compound, space group, system, functional, remark, result
uzonite (As4S5), -, at a pressure of 1 GPa, r²SCAN+D3(BJ), -, computed minimum direct energy gap 2.146 eV
B5N2P2As, No. 119, at a pressure of 5 GPa, DFT-PBEsol, -, min. optical phonon freq. at Γ (imag. as negative) 170.8 1/cm
CdInAlTe4, I-4, -, PET-MAD-S 1.6 (machine-learned potential), -, mean atomic volume 35 Å³ per atom
Zr2TaSiC4, P3m1, -, MACE-MPA-0 (machine-learned potential), -, ΔEf -0.1 eV/atom
BaMgAu2V2O8, No. 147, -, DFT-HSE06, -, ΔEf -2.0 eV/atom
HfZrGeP, No. 160, -, DFT-PBEsol, -, ΘD (elastic) 276.8 K
ZrAuGe2, P4/mmm, -, DFT (LDA), -, Fermi velocity averaged over the Fermi surface 6.240 10⁵ m/s
ordered HgS0.75Te0.25, No. 8, -, DFT-HSE06, -, computed Eg 0.0 eV
intermetallic Pt5Al, No. 189, -, PET-OMat-S (machine-learned potential), without LO-TO splitting, maximum zone-center phonon frequency (no LO-TO splitting) 193 1/cm
La2AgZn3, P-6m2, -, DFT-PBEsol, without LO-TO splitting, maximum zone-center phonon frequency (no LO-TO splitting) 169 1/cm
barium indium phosphide BaIn2P2, No. 166, -, PET-OMat-S (machine-learned potential), -, G_Hill 30.12 GPa; isotropic Young's modulus in the Voigt–Reuss–Hill (VRH) scheme 74.06 GPa; second-order elastic constant C11 87.66 GPa; second-order elastic constant C12 18.33 GPa; second-order elastic constant C13 27.23 GPa; second-order elastic constant C33 90.68 GPa
intermetallic Au3AgZn4, No. 166, +3.38% shear deformation between [0001] and [11-20], BLYP, -, mean density of states in a window of roughly ±0.2 eV centred on EF 0.239 states/eV per atom
RuPtNiAl3, P4mm, -, DFT-PBEsol, -, ΔEf -0.8 eV/atom
Ti6CO2, No. 162, -, DFT-PBEsol, -, mean density of states in a window of roughly ±0.2 eV centred on EF 0.825 states/eV per atom; G_Hill 85.02 GPa; isotropic Young's modulus in the Voigt–Reuss–Hill (VRH) scheme 223.4 GPa; second-order elastic constant C11 333.1 GPa; second-order elastic constant C12 140.8 GPa; second-order elastic constant C13 126.4 GPa
vanadium titanium germanide VTiGe, No. 189, -, DFT-r2SCAN, -, mean atomic volume 15 Å³ per atom
Cs4HCl2Br, No. 10, -, DFT-r2SCAN, -, mean atomic volume 43 Å³ per atom
GeIBr, No. 31, -, HISS+SOC, -, computed minimum direct energy gap 2.571 eV
AgCu2PS4, No. 31, +2.4% axial strain in the [010] direction, DFT-PBEsol, doubtful, static dielectric constant 11
Zr2Ru3In, P4/mmm, on the lattice of Ta2Ru3In, DFT-HSE06, -, computed Eg 0.0 eV
rubidium ruthenium oxide Rb4RuO4, No. 12, +3.38% shear deformation between [100] and [010], r²SCAN+D3(BJ)-ATM, -, computed Eg 0.6 eV
cadmium scandium gold silicide CdScAu2Si2, No. 187, -, SCAN, -, mean density of states in a window of roughly ±0.2 eV centred on EF 0.307 states/eV per atom
LuCu4Au, F-43m, -, DFT-HSE06, -, computed Eg 0.0 eV
Cs5H3F2, No. 12, +2.4% (001) biaxial strain, r²SCAN+D4, -, ΔE vs. the undeformed cell 2.950 meV atom⁻¹; direction-averaged in-plane stress σip (positive for tension) 0.651 GPa
HgMn4S2Te3, No. 160, in the HgZn4S2Te3 lattice, DFT-r2SCAN, -, mean nearest-neighbour distance 2.505 Å; average Mn-site bond length (4 nearest neighbors) 2.547 Å
HfNbCSb, No. 186, -, BEEF-vdW, -, mean atomic volume 17 Å³ per atom
MgBeGe2As4, I-4, -, PET-OMAD-S (machine-learned potential), -, second-order elastic constant C44 39.86 GPa; Poisson's ratio νH in the Hill approximation 0.286; polycrystalline longitudinal elastic wave velocity vl 4.769 km/s; transverse elastic wave velocity in the polycrystal 2.611 km/s; ΘD (elastic) 309.0 K
intermetallic AuSn2In, No. 123, -, PET-OMAD-S (machine-learned potential), -, second-order elastic constant C11 58.12 GPa; second-order elastic constant C12 64.31 GPa; second-order elastic constant C13 55.88 GPa; second-order elastic constant C33 60.23 GPa; second-order elastic constant C44 9.80 GPa
IrPtAl2, P4/mmm, -, optPBE-vdW, -, bulk modulus K 204 GPa
V5Ru, Cmmm, "+1.5% biaxial strain in the (100) plane, other dimensions held", DFT-PBEsol, -, computed Eg 0.0 eV
scandium indium nitride Sc2InN3, No. 164, at a pressure of 4 GPa, DFT-HSE06, -, mean atomic volume 12 Å³ per atom
intermetallic TaZnAl2, No. 139, -, AM05+SOC, doubtful: it includes the strain energy of another functional's geometry, ΔEf -0.2 eV/atom
Ga2SiSe, No. 122, -, DFT-r2SCAN, -, unit cell dimension a 5.679 Å; lattice parameter c 11.48 Å; density 4.421 g/cc; mean nearest-neighbour distance 2.428 Å; average bond length from Si to its 4 closest atoms 2.384 Å